The etch step (*O)2Si(OH)2 + H2O(g) → (*O)Si(OH)3 + *OH (H2O breaking the Si-O back bond; once the site has reacted with 1 H2O) on α-quartz SiO2(10-10) with a vicinal silanol density of 7.6 nm⁻² (computational cell spanning 1.31 nm² in the surface plane) was studied in HSE06-D3(BJ)//r2SCAN+rVV10 with a ωB97M-V cluster correction (remark: not checked against measurements), where its pre-reaction adsorption energy (negative = favorable) equals -0.64 eV and its ΔE (separated reactants → product) equals 0.04 eV.